First-principles data

Q: What does PBEsol give for FePtNi₂ (F4̄3m) (remark: doubtful)?
A: The energy of formation is 0.24 eV/atom.

Q: What does r2SCAN give for Mn₂PtPdNi₄ (Pmmm) (remark: doubtful: it includes the strain energy of another functional's geometry)?
A: The energy of formation is -0.28 eV/atom.

Q: What does LDA give for Sn₃N₄ (tin nitride) (I4̄3d)?
A: The energy of formation is 0.01 eV/atom.

Task: estimate the PBE result for SnSi₅Ge₆ (Pm).
Answer: energy of formation 0.06 eV/atom

Task: estimate the SevenNet-l3i5 (machine-learned potential) result for a nanosheet of SrBiO₂F.
Answer: energy of formation -2.28 eV/atom

Q: What does r2SCAN give for SnGeSi12 (R3m) (remark: doubtful: it includes the strain energy of another functional's geometry)?
A: The energy of formation is 0.06 eV/atom.

Q: What does PBEsol give for Ga₄Al₃As₇ (R3m)?
A: The energy of formation is -0.36 eV/atom.

Task: estimate the PBE+U result for LiBaV2O6 (P4/mmm).
Answer: energy of formation -2.51 eV/atom

Q: What does PBE give for TiVC (R3m)?
A: The energy of formation is -0.56 eV/atom.

Task: estimate the MACE-MPA-0 (machine-learned potential) result for Ag2P2S3Te3 (Cm).
Answer: energy of formation -0.05 eV/atom

Task: estimate the MACE-MPA-0 (machine-learned potential) result for Ru₂FeNi (C2/m).
Answer: energy of formation 0.14 eV/atom

Task: estimate the PBE result for Ta₂NbMoC₄ (R3m).
Answer: energy of formation -0.45 eV/atom

Task: estimate the SevenNet-0 (machine-learned potential) result for CuAl3 (R-3m).
Answer: energy of formation -0.06 eV/atom

Task: estimate the RPBE result for ZnMgSeTe (P3m1).
Answer: energy of formation -0.74 eV/atom

Task: estimate the LDA result for WSn₃Se₈ (P3̄m1) (remark: doubtful: it includes the strain energy of another functional's geometry).
Answer: energy of formation -0.22 eV/atom

Q: What does PBE+U give for Mn5Ni4Zn3O16 (P-4m2)?
A: The energy of formation is -1.67 eV/atom.

Q: What does PBE give for Ba3TaRu2O9 (P4/mmm) (remark: not the ground state)?
A: The energy of formation is -2.20 eV/atom.

Q: What does PBEsol give for SrPbTi₂O₆ (P4/mmm)?
A: The energy of formation is -2.84 eV/atom.

Q: What does PBEsol give for Hf₂Ta₃C₅ (R3̄m)?
A: The energy of formation is -0.85 eV/atom.

Q: What does rev-vdW-DF2 give for AlNbSe₂Te₂ (P6̄m2)?
A: The energy of formation is -0.41 eV/atom.

Q: What does PBEsol give for YScAl₂N₄ (R3̄m)?
A: The energy of formation is -1.51 eV/atom.

Q: What does PBEsol give for Hf₂ZrGeO₈ (I4̄2m)?
A: The energy of formation is -3.18 eV/atom.

Q: What does rSCAN give for Pt₂PdNiGe₄ (Pm) (remark: doubtful: it includes the strain energy of another functional's geometry)?
A: The energy of formation is -0.39 eV/atom.

Task: estimate the LDA result for TaReSe₃Te (P3m1) (remark: doubtful: it includes the strain energy of another functional's geometry).
Answer: energy of formation -0.37 eV/atom